Simulation summary

## HfZrO4 [Pc], C on O's site next to Y on Zr's site, polar orthorhombic phase, Hf and Zr in alternate (001) planes, charge +2, spin 1/2, on the O site with 2 Hf and 2 Zr at a mean 2.19 Å, about C1 symmetry, nucleus: Hf with 6 O at 2.02 to 2.30 Å and 1 C at 2.26 Å, 2.26 Å from the atom with the most spin
DD-PBE0 on HSE06 geometries results
net spin on the atom (in its Voronoi cell): 0.076 electrons

## beta-silicon carbide, substitutional B on the Si site next to antisite C on the Si sublattice, 3C polytype, charge 0, spin 1/2, about Cs symmetry, nucleus: C with 1 B at 1.64 Å and 3 Si at 1.90 to 1.91 Å, 3.18 Å from the atom with the most spin, mean of 2 alike
r²SCAN on HSE06 geometries results
net spin on the atom (in its Voronoi cell): 0.026 electrons

## cubic Y2O3 [Ia-3], Ni on Y's site, charge 0, spin 1/2, on the Y site with 6 O at a mean 2.28 Å, about Ci symmetry, nucleus: Y with 6 O at 2.24 to 2.34 Å, 3.4 Å from the atom with the most spin, mean of 2 alike
HSE results
net spin on the atom (in its Voronoi cell): 0.002 electrons
net d spin on the atom (in its PAW sphere): 0.002 electrons

## zinc-blende Si0.5Ge0.5, substitutional Au on the Si site, an ordered alloy, charge 0, spin 1/2, about Cs symmetry, nucleus: Ge with 3 Si at 2.35 to 2.39 Å and 1 Au at 2.43 Å, 4.06 Å from the atom with the most spin
HSE results
remark: not the lowest state that a search found; the ground state is unsure; sensitive to the k-mesh
net spin on the atom (in its Voronoi cell): 0.062 electrons
net s spin on the atom (in its PAW sphere): 0.003 electrons
net p spin on the atom (in its PAW sphere): 0.030 electrons
net d spin on the atom (in its PAW sphere): 0.003 electrons

## monoclinic HfO2 [P21/c], Y on Hf's site next to interstitial Li, charge +1, spin 1/2, about C1 symmetry, nucleus: Hf with 7 O at 2.03 to 2.23 Å, 2.23 Å from the atom with the most spin
HSE results
remark: a lower, rearranged state exists
net spin on the atom (in its Voronoi cell): -0.011 electrons
net p spin on the atom (in its PAW sphere): -0.001 electrons
net d spin on the atom (in its PAW sphere): -0.011 electrons

## hexagonal La2O3 [P-3m1], Hf on La's site next to a vacancy of La, charge +1, spin 1/2, about C1 symmetry, nucleus: La with 7 O at 2.27 to 2.82 Å, 2.63 Å from the atom with the most spin
HSE results
remark: a lower, rearranged state exists
net spin on the atom (in its Voronoi cell): -0.004 electrons
net p spin on the atom (in its PAW sphere): -0.001 electrons
net d spin on the atom (in its PAW sphere): -0.002 electrons
net f spin on the atom (in its PAW sphere): -0.001 electrons

## rutile stannic oxide [No. 136], substitutional Co on the Sn site, charge 0, spin 1/2, about D2h symmetry, nucleus: Sn with 6 O at 2.06 to 2.07 Å, 5.85 Å from the atom with the most spin, mean of 4 alike
PBEsol on HSE06 geometries results
net spin on the atom (in its Voronoi cell): 0.000 electrons

## germanium-I, Ga–vacancy pair, at the measured lattice, charge 0, spin 1/2, about Cs symmetry, nucleus: Ge with 4 Ge at 2.45 to 2.46 Å, 6.29 Å from the atom with the most spin, mean of 2 alike
r²SCAN on HSE06 geometries results
remark: sensitive to the k-mesh
net spin on the atom (in its Voronoi cell): 0.018 electrons

## β-Ga2O3 [C2/m], Mg on Ga's site next to Si on Ga's site, charge +1, spin 1/2, on the Ga site with 4 O at a mean 1.84 Å and the Ga site with 6 O at a mean 2.00 Å, about C1 symmetry, nucleus: Si with 4 O at 1.64 to 1.66 Å, part of the defect, 4.48 Å from the atom with the most spin
PBEsol on HSE06 geometries results
net spin on the atom (in its Voronoi cell): 0.000 electrons

## zinc-blende GaP [F-43m], Si on Ga's site next to a vacancy of Ga, charge +1, spin 3/2, about Cs symmetry, nucleus: Ga with 4 P at 2.34 to 2.39 Å, 5.98 Å from the atom with the most spin, mean of 2 alike
HSE results
remark: the ground state is unsure
net spin on the atom (in its Voronoi cell): 0.009 electrons
net s spin on the atom (in its PAW sphere): -0.004 electrons
net d spin on the atom (in its PAW sphere): 0.010 electrons

## m-zirconium oxide, substitutional Cr on the Zr site, charge +1, spin 1/2, about C1 symmetry, nucleus: Zr with 7 O at 2.03 to 2.30 Å, 3.13 Å from the atom with the most spin
DD-PBE0 on HSE06 geometries results
net spin on the atom (in its Voronoi cell): 0.005 electrons

## diamond cubic silicon, substitutional Au atom next to a substitutional Sb atom, charge -1, spin 1/2, about Cs symmetry, nucleus: Si with 4 Si at 2.32 to 2.36 Å, 3.84 Å from the atom with the most spin, mean of 2 alike
HSE results
net spin on the atom (in its Voronoi cell): 0.017 electrons
net s spin on the atom (in its PAW sphere): 0.002 electrons
net p spin on the atom (in its PAW sphere): 0.007 electrons

## β-Si3N4 [P63/m], Nb on Si's site, charge -1, spin 1, about Cs symmetry, nucleus: Nb with 5 N at 1.96 to 2.60 Å, part of the defect and with the most spin
HSE results
net spin on the atom (in its Voronoi cell): 1.380 electrons
net s spin on the atom (in its PAW sphere): 0.011 electrons
net p spin on the atom (in its PAW sphere): 0.011 electrons
net d spin on the atom (in its PAW sphere): 1.286 electrons

## zinc-blende gallium(III) arsenide, substitutional Ti on the Ga site, charge 0, spin 1/2, about D2d symmetry, nucleus: Ti with 4 As at 2.51 to 2.52 Å, part of the defect and with the most spin
PBEsol on HSE06 geometries results
remark: a mean over unlike nuclei or directions; another electronic state than HSE06's
net spin on the atom (in its Voronoi cell): 0.885 electrons

## wurtzite aluminum nitride [No. 186], substitutional B on the Al site next to substitutional Y on the Al site, charge -1, spin 1/2, about Cs symmetry, nucleus: Y with 5 N at 2.16 to 2.62 Å, part of the defect, 3.17 Å from the atom with the most spin
HSE results
net spin on the atom (in its Voronoi cell): 0.024 electrons
net s spin on the atom (in its PAW sphere): 0.004 electrons
net p spin on the atom (in its PAW sphere): 0.005 electrons
net d spin on the atom (in its PAW sphere): 0.027 electrons
net f spin on the atom (in its PAW sphere): 0.001 electrons

## cubic diamond (carbon), substitutional As atom next to the C self-interstitial, charge +2, spin 1/2, about Cs symmetry, nucleus: C with 4 C at 1.35 to 1.55 Å, 2.3 Å from the atom with the most spin
r²SCAN on HSE06 geometries results
net spin on the atom (in its Voronoi cell): 0.025 electrons